Computed values

At the WC level, orthorhombic WCu$_{3}$ (Pmmn) (fixed TiCu$_{3}$ cell) shows a density of states within about 0.4 eV of the Fermi level of 0.750 states/eV per atom.

At the MACE-MPA-0 (machine-learned potential) level, an atomically thin sheet of Sb$_{2}$SeS$_{2}$ (+1.5% in-plane biaxial strain) shows an energy relative to the unstrained cell of 1.699 meV/atom and a mean in-plane stress, positive in tension of 0.410 N/m.

At the rMS-RPBEl level, tetragonal MoPdNi$_{2}$Ge$_{2}$ (P4mm) (applied [110]–[001] shear of +1.8%) shows a density of states within about 0.2 eV of the Fermi level of 0.826 states/eV per atom.

According to rVV10, tetragonal CCl$_{4}$ (I-42m) has an onset of strong absorption (10 per μm) of 5.262 eV, a reflectance at 589 nm of 9.721 %, a refractive index at 589 nm of 1.906, an extinction coefficient at 589 nm of 0.000, a refractive index at 193 nm of 2.474 and an extinction coefficient at 193 nm of 0.773.

At the HSE12 level, orthorhombic ordered Hf$_{0.5}$Zr$_{1.5}$MoSi$_{2}$ (Amm2) (under biaxial strain of +2% in the (001) plane) shows a density of states within about 0.2 eV of the Fermi level of 0.254 states/eV per atom, an energy relative to the unstrained cell of 14.58 meV/atom and a mean in-plane stress, positive in tension of 6.649 GPa.

According to CHGNet 0.3.0 (machine-learned potential), CrB-type ScSi (Cmcm) has a volume of 18.3 Å³/atom.

At the hybrid DFT (HSE06) level, trigonal CaCu$_{2}$Se$_{2}$ (P-3m1) (remark: doubtful: it includes the strain energy of another functional's geometry) shows a formation energy of -1.04 eV/atom.

According to rVV10, LiTiRhPb (F-43m) (on the lattice of LiZrRhPb) has a Poisson's ratio (Hill average) of 0.356, a longitudinal speed of sound in a polycrystal of 3.568 km/s, a transverse speed of sound in a polycrystal of 1.688 km/s and an elastic Debye temperature of 215.5 K.

According to RPA@r2SCAN, tetragonal NbW (P4/mmm) has a formation energy of -0.03 eV/atom.

According to DFT (r2SCAN), orthorhombic RbPbBr$_{3}$ (Pnma) (fixed CsPbBr$_{3}$ cell) has a hole mass (harmonic mean over directions) of 1.884 m_e.

According to DFT-PBEsol, tetragonal Mn$_{7}$CuN$_{2}$ (P4/mmm) (remark: doubtful) has a density of 7.655 g/cm³, a mean distance to the nearest neighbour of 2.005 Å, a lattice constant a of 3.687 Å, a lattice constant c of 7.595 Å and a mean distance from the Cu site to its 12 nearest neighbours of 2.710 Å.

At the rev-vdW-DF2 level, tetragonal SrAuZn$_{2}$Ga (I4mm) shows a density of states within about 0.2 eV of the Fermi level of 0.481 states/eV per atom.

At the evGW0@PBEsol level, C2Cl4N3P (Cmcm) (at 2 GPa) shows a theoretical smallest direct gap of 5.950 eV.

According to PET-OMat-S (machine-learned potential), Mg4Pt3Cd (P4/mmm) has a bulk modulus of 96 GPa.

At the HSE03 level, Pd8TeSe (C2) (-1% biaxial strain in the (001) plane) shows a theoretical band gap of 0.00 eV.

According to HSE06+D3(BJ), trigonal Zr$_{3}$SSe$_{3}$Te$_{2}$ (P3m1) has a theoretical band gap of 0.00 eV.

At the DFT-PBEsol level, tetragonal ZrCoNi$_{6}$ (P4/mmm) shows a lowest optical phonon at the zone centre (negative if imaginary) of 136.8 cm⁻¹.

According to DFT (r2SCAN), Nb5CoSi2 (P-4m2) has a bulk modulus of 195 GPa.

At the DFT-PBEsol level, YLuZr6Cu4 (I4mm) shows a bulk modulus of 100 GPa.

According to hybrid DFT (HSE06), orthorhombic Cd$_{2}$AlNS$_{2}$ (Cmc2$_{1}$) has a volume of 19.2 Å³/atom.

According to DFT (r2SCAN), tetragonal EuSe$_{2}$ (I4/mmm) has a theoretical band gap of 0.00 eV.

According to SCAN+rVV10, hexagonal BaMgGa$_{4}$ (P6/mmm) has a formation energy of -0.42 eV/atom.

According to DFT (r2SCAN), orthorhombic VMoB (Cmcm) has a formation energy of -0.55 eV/atom.

According to hybrid DFT (HSE06), LuNbSe4 (C2/c) (+1% biaxial strain in the (001) plane, other dimensions held) has a theoretical smallest direct gap of 0.753 eV.

At the TASK level, orthorhombic Y$_{6}$Ir$_{3}$CoNi$_{2}$Zn$_{3}$ (Imm2) shows a density of states within about 0.4 eV of the Fermi level of 0.557 states/eV per atom.

According to rev-vdW-DF2, trigonal ordered SnZnSe$_{0.5}$Te$_{1.5}$ (P3m1) has a hole mass (harmonic mean over directions) of 0.468 m_e.

According to BEEF-vdW, rhombohedral Pb$_{2}$CdSnS$_{4}$ (R-3m) has a hole mass (harmonic mean over directions) of 0.366 m_e.

At the hybrid DFT (HSE06) level, trigonal Mg$_{2}$Ti$_{4}$CN (P-3m1) shows a density of states within about 0.2 eV of the Fermi level of 0.364 states/eV per atom.

At the DFT-PBEsol level, orthorhombic UCo$_{2}$Ni$_{2}$Sn (Imm2) (under biaxial strain of +2.4% in the (100) plane) shows a longest distance from Sn to its first shell of neighbours of 3.024 Å and a strain normal to the (100) plane of -2.413 %.

According to MS2, orthorhombic Mg$_{2}$MnSe$_{3}$ (Imm2) (P = 1 GPa) has an electron effective mass of 1.02 m_e.

At the PET-OMat-S (machine-learned potential) level, MgCoPt2B (P4/mmm) (on the lattice of MgCoNi2B) shows a shear modulus (Hill average) of 135.9 GPa, a Young's modulus (Hill average) of 364.3 GPa, an elastic constant C11 of 821.1 GPa, an elastic constant C12 of 278.2 GPa, an elastic constant C13 of 219.0 GPa and an elastic constant C33 of 478.6 GPa.

At the r2SCAN+D3(BJ) level, orthorhombic BTe (Fmm2) shows a volume of 20.9 Å³/atom.